Simulation summary

At the DD-RSH-CAM level, a cadmium-for-niobium substitution in rhombohedral lithium metaniobate (space group #161) shows a nearest-neighbor Cd-O distance (charge state -3) of 2.16 Å, a displacement of Cd from the lattice site in charge state -3 of 0.02 Å, a nearest-neighbor Cd-O distance (charge state -5) of 2.14 Å and a displacement of Cd from the lattice site in charge state -5 of 0.03 Å.
According to r²SCAN+rVV10, the reaction H2O(g) → OH* + H* (dissociative adsorption; OH goes to the In atom and H to the As atom) at two bonded surface atoms (bare In and bare As) on clean (110) face of InAs (1.57 nm² cell) has a q_Bader of the reacting As atom at the TS of -0.52 e, a q_Bader of the reacting In atom at the TS of 1.05 e, a q_Bader of the reacting O atom at the TS of -1.17 e and a q_Bader of the reacting H atom at the TS of 0.06 e.
At the HISS level, an interstitial H atom near the interface of SiO₂ with GaN(11̄00) (2.1 Å into the amorphous SiO2 from interface 1, bonded to 1 O at charge +1, bonded to 1 Ga at charge -1, Fermi level at the VBM of GaN, against H2 molecules) (remark: one site in one model; the H stays a proton, with its electrons on the stack's own atoms; not checked against measurements) shows a defect formation energy E_f for q = 0 of 1.16 eV.
According to r²SCAN with semicore states, an O atom (bonded to 2 In and 1 Ga at 1.84 to 2.10 Å) in non-crystalline In–Ga–Zn oxide with [In]:[Ga]:[Zn] = 1:4:1 (defect-free, quenched sample 3) (remark: such values missed their lab check; a learned potential made the glass) has a NQCC C_Q for ¹⁷O of 4.96 MHz.
According to PBEsol on HSE06 geometries, C on N's site next to C on N's site in BN (space group F-43m) (charge -1, spin 1/2, about C2v symmetry) has a sum of B atomic spin populations of 0.28 electrons, a sum of C atomic spin populations of 0.44 electrons and a sum of N atomic spin populations of 0.28 electrons.
At the DFT (PBEsol) level, the band of the symmetric Ru-C stretch of CH3 bonded to three Ru (one mode per cell) at the reacting site after the step AlMe2(OiPr) → AlMe(OiPr)* + Me* on Ru(0001) (clean) (1.0 nm² cell) (remark: such values missed their lab check in r2SCAN+rVV10; the product may have lower forms) shows a vibrational frequency in the harmonic approximation of 428 1/cm.
According to rev-vdW-DF2, a 3-layer stack of α-In2Se3-type Ga2Se3 (fourfold side down) in AbBcA BcCaB CaAbC stacking (sites lettered from the bottom, anions in capitals) (remark: not checked against measurements; rough, as the gap is nearly or fully closed) has a V_2 − V_1 (mean electrostatic potential at each layer's atoms, layers numbered from the bottom) of -563.9 mV and a V_3 − V_2 (mean electrostatic potential at each layer's atoms, layers numbered from the bottom) of -508.3 mV.
According to rev-vdW-DF2, Al(C₂H₅)₂* dissociation into Al(C₂H₅)* and C₂H₅* on the Al/Ru-terminated RuAl(110) surface has an Al-C bond length in the transition state (breaking bond) of 2.37 Å, a magnitude of the TS imaginary frequency with the slab atoms held fixed of 41 1/cm, a q_ads(TS), net Bader charge of 0.74 e and a ZPE correction to E_a,fwd of -0.01 eV.
At the PBEsol on HSE06 geometries level, a complex of the oxygen self-interstitial and a titanium-for-hafnium substitution in hafnium(IV) oxide (space group #29) (charge +1, spin 1/2, about C1 symmetry, nucleus: O with 1 Ti at 2.04 Å and 2 Hf at 2.04 to 2.17 Å, 2.43 Å from the atom with the most spin) (remark: this charge is never the stable one; the electron may be partly the host's own; the sign means little, as η is near 1) shows a C_Q(¹⁷O) of -1.34 MHz.
According to r²SCAN+rVV10, polar Pca2₁ Hf₀.₅Zr₀.₅O₂ with anion-site N at 3.12% and charge-compensating O vacancies at 1.56% of the O sites ((001) film at -2% biaxial strain, one quasi-random Hf16Zr16O61N2 cell) has a mean Bader net atomic charge on hafnium of 2.71 e, a mean Bader net atomic charge on zirconium of 2.67 e, a mean Bader net atomic charge on oxygen of -1.35 e and a mean Bader net atomic charge on nitrogen of -1.71 e.
At the r²SCAN+rVV10 level, the band of the Si-O stretch of OH bonded to Si (the lower in wavenumber of 2 such; 5 modes per cell) on α-quartz SiO2(10-10) with 7.6 vicinal silanols per nm² (1.3 nm² cell) (remark: not checked against measurements) shows a surface-normal component of the infrared intensity per cell of 26 km/mol.
At the harmonic transition-state theory on RPBE//rev-vdW-DF2 level, N₂H₄* → 2 NH₂* on C₆H₆-precovered Mo(321) (1.2 C₆H₆/nm²) (1.67 nm² cell) (remark: any barrier to entering the layer is left out; no saddle was found on the path) shows a log10 of the unblocked reaction probability per gas-surface encounter at 300 °C (no blocking by the layer) of 0.0.
At the r2SCAN meta-GGA level, a Ga atom (neighbours O at 1.81, 1.83, 1.87 and 1.88 Å; nearest metal In at 2.93 Å; 3.88 Å from the defect) at interstitial H (charge +1; as a hydroxyl; nearest metals Ga at 2.3 Å, Ga at 2.6 Å, In at 2.6 Å, In at 3.0 Å and Ga at 3.0 Å) in non-crystalline In–Ga–Zn oxide with [In]:[Ga]:[Zn] = 2:3:1 (remark: not checked against measurements; a learned potential made the glass; without the cell's charged background, about 0.2 eV higher per unit of positive charge; with the core hole its sign may differ) shows an initial-state Ga 1s core-level shift (CLS) from the mean Ga binding energy in the defect-free film of -0.01 eV and an initial-state ΔBE(Ga 1s) vs. the same atom without the defect of 0.41 eV.
According to RPBE//rev-vdW-DF2, COOH adsorbed on Ir(111) precovered with 2.5 Me-amd per nm² (1.61 nm² cell, Me-amd: N,N'-dimethylacetamidinate) (remark: the same calculation in rev-vdW-DF2 missed its lab check on clean surfaces) has a ΔE_f (vs. H₂O(g), CH₄(g), H₂(g)) of 2.21 eV.
At the DFT (PBEsol) level, the band of the bend of NH bonded to two B and Si (mixed with the bend of NH bonded to two Si; the lower in wavenumber of 2 such; one mode per cell) at the reacting site after the step N-H* + B2H6 → N-B2H5* + H2 on β-Si₃N₄(0001) functionalized with NH₂ at 6.0/nm² and NH at 6.0/nm² (1.5 nm² cell) (remark: not checked against measurements; the product may have lower forms; rough, from few k-points) shows an IR intensity per cell summed over both in-plane directions of 130 km/mol.
At the PBEsol on HSE06 geometries level, Sn on Hf's site in HfSiO4 (space group I41/amd) (charge -1, spin 1/2, about D2d symmetry, nucleus: Si with 4 O at 1.61 to 1.63 Å, 3.02 Å from the atom with the most spin, mean of 2 alike) (remark: this charge is never the stable one) shows a local spin population from Voronoi analysis of 0.004 electrons.
According to HSE06+D3(BJ)//r²SCAN+rVV10, In_4 cluster on 1L-MoTe₂ (unreacted with the surface) (remark: the same calculation in r2SCAN+rVV10 missed its lab check) has a heaped or upright minus flat-lying energy difference of 0.70 eV.
According to DFT (PBEsol), Ruddlesden-Popper Sr₅Ti₄O₁₃ with 2 La and 2 Na substituting for Sr per 2 formula units (lowest arrangement found, stress-free, space group Cc, the ideal Ruddlesden-Popper cell's axes a ≤ b) (remark: the same calculation in PBEsol on the r2SCAN+rVV10 structure missed its lab check; its symmetry isn't settled) has an optical dielectric constant along the a axis of 5.71, a bb component of the electronic dielectric tensor of 5.71 and an ε_∞ (E ∥ c) of 5.18.
At the DFT (PBEsol) level, the band of the N-C stretch of CH2 bonded to C and N (mixed with the N-C stretch of CH3 bonded to N; 2 modes per cell) at the reacting site after the step N-H* + Hf(NEtMe)4 → N-Hf(NEtMe)3* + HNEtMe on AlN(101̄0) passivated with one NH₂ group on every outermost Al and one H atom on every outermost N (0.9 nm² cell) (remark: not checked against measurements; the product may have lower forms) shows a surface-normal component of the infrared intensity per cell of 14 km/mol.
At the HSE06 hybrid DFT level, an interstitial H atom near the interface of Al₂SiO₅ with GaN(0001) (1.8 Å into the amorphous Al2SiO5 from interface 1, the Ga face, (0001), of GaN against Al2SiO5, bonded to 1 O at charge +1, bonded to 1 Si at charge -1, Fermi level at the VBM of GaN, against H2 molecules) (remark: one site in one model; includes a wider rearrangement of the stack; not converged with the cell's size; not checked against measurements) shows a defect formation energy E_f for q = -1 of 3.09 eV.
According to HSE06 hybrid DFT, an O vacancy with 2 La in place of 2 Hf beside it near the interface of amorphous HfO2 on amorphous InGaZnO4 (5.7 Å into the amorphous HfO2 from interface 1) (remark: one site in one model; this method missed its lab check) has an isotropic 17O hyperfine splitting constant of the atom bearing the most spin density, in the +1 charge state of -44.8 MHz.
According to r2SCAN meta-GGA, an O atom (bonded to 2 In and 2 Zn; 2.69 Å from the defect) at an O vacancy with one H 2.3 Å away (charge -1; as H on metal; the missing O was bonded to 1 In and 2 Ga; the metals nearest to the vacant site are Ga at 1.5 Å, Zn at 1.6 Å, Zn at 2.3 Å, Ga at 2.5 Å and Ga at 3.0 Å) in a-InGaZnO₄ (remark: not checked against measurements; a learned potential made the glass; metals trap two of the electrons, and in HSE06 such forms are almost never as stable as charge +1; without the cell's charged background, about 0.2 eV higher per unit of positive charge; with the core hole its sign may differ) has an initial-state O 1s core-level shift (CLS) from the mean O binding energy in the defect-free film of 0.21 eV and an initial-state ΔBE(O 1s) vs. the same atom without the defect of 0.12 eV.
According to r²SCAN+rVV10, the band of the antisymmetric Ga-N stretch of N bonded to three Ga and Hf (the 3rd highest in wavenumber of 3 such; one mode per cell) at the reacting site after the step HfCl4 → HfCl3* + Cl* on bare GaN(10-10) (1.0 nm² cell) (remark: the product may have lower forms) has a mean internuclear distance r of the bonds taking part in the stretch of 1.996 Å and a k_∥ (Cartesian, interatomic, along the bond) of 5.1 eV/Å².
According to PBEsol on r²SCAN geometries, silicon hopping between interstitial positions in zirconium boride (space group #191) (remark: not checked against measurements; may not be converged with the cell's size; a lower path may be missing) has a solution energy at the highest saddle point, relative to bulk Si of 11.58 eV.
At the HSE06 on r²SCAN geometries level, an O atom (neighbours Zn at 1.92 Å (which has 4 O), Zn at 1.97 Å (3 O), Zn at 1.99 Å (4 O), Zn at 2.01 Å (4 O); 3.24 Å from the defect) at an O vacancy holding one H (charge 0; as H on metal; the missing O was bonded to 1 Ga and 3 Zn; nearest metals Ga at 1.7 Å, Zn at 2.0 Å, Zn at 2.8 Å, Zn at 3.1 Å and Ga at 3.5 Å) in a-Ga-Zn-O (cation ratio Ga:Zn = 1:2) (remark: a learned potential made the glass; the structure isn't a minimum in HSE06; it may ionize in a larger cell; this form is never the stable one in HSE06) shows a l = 0 component of the spin population in the atom's PAW augmentation sphere of 0.008 electrons and a p-orbital spin population in the atom's PAW sphere of 0.022 electrons.
At the rev-vdW-DF2//r²SCAN+rVV10 level, the reaction Mg* + 2 F* + CH3COOH(g) → Mg vacancy + MgF(CH3COO)(g) + HF(g) at a top Mg atom (originally bonded to 5 F) on MgF₂ surface with (110) orientation (1.58 nm² cell) (remark: r2SCAN+rVV10 missed its lab check on which materials etch) shows a ΔE_rxn per atom removed (overall reaction) of 5.02 eV.
At the DD-r²SCAN level, O on C's site next to Sc on Si's site in 4H-SiC (space group P63mc) (in its lowest form at each charge) (remark: not checked against measurements) shows an acceptor level (0/−) above E_v of 2.78 eV, a pressure coefficient of the (0/-1) charge transition level with respect to the valence band edge of 9 meV/GPa and a pressure coefficient of the (0/-1) transition level relative to the conduction band, as depth below the CBM of -6 meV/GPa.
At the r2SCAN meta-GGA level, an In atom (bonded to 6 O; 3.76 Å from the defect) at an O vacancy holding one H (charge -1; as H on metal; the missing O was bonded to 3 In; nearest metals In at 1.7 Å, In at 1.9 Å, In at 2.2 Å, In at 3.3 Å and In at 3.7 Å) in a-In-Zn-O (cation ratio In:Zn = 2:1) (remark: such values missed their lab check, which had only other elements; a learned potential made the glass; it may ionize in a larger cell; metals trap two of the electrons, and in HSE06 such forms are almost never as stable as charge +1; the sign means little, as η is near 1) shows a QCC C_Q for In-115 of 179 MHz and an electric field gradient asymmetry parameter of 0.99.
According to LAK on r²SCAN geometries, a Ga atom (bonded to 4 O at 1.81 to 1.87 Å) in amorphous In-Ga oxide (In:Ga = 2:1) (defect-free, quenched sample 5) (remark: such values missed their lab check; a learned potential made the glass) has a quadrupole interaction constant C_Q of the ⁷¹Ga nucleus of -22.1 MHz.
At the optB86b-vdW level, the GaSe/Al₂Se₃ heterobilayer with polar α-In₂Se₃-type Al₂Se₃ (1×1 on 1×1 cells, the polar layer strained to fit, the polar layer's dipole away from GaSe, which lies on its sixfold side) (remark: not checked against measurements) shows a VBM relative to the vacuum level above of -5.863 eV and an E_CBM w.r.t. the vacuum above the top surface of -4.937 eV.
According to rev-vdW-DF2//r²SCAN+rVV10, C54-type TiSi₂(001), clean and reconstructed, after S adsorption at 5.1 nm⁻² (1.57 nm² cell) (remark: a rebuilt layer, which a real surface needn't reach) has an electronic work function of 4.74 eV and a modification-induced work function change, ΔΦ of 0.15 eV.
According to HSE06 hybrid DFT, Cl on O's site next to Sc on Zr's site in monoclinic ZrO2 (space group P21/c) (charge +1, spin 1/2, on the O site with 3 Zr at a mean 2.09 Å, about C1 symmetry, nucleus: O with 2 Zr at 2.18 to 2.26 Å, 1 Sc at 2.30 Å and 1 Cl at 2.40 Å, with the most spin) (remark: this charge is never the stable one) has a p-orbital spin population in the atom's PAW sphere of 0.651 electrons.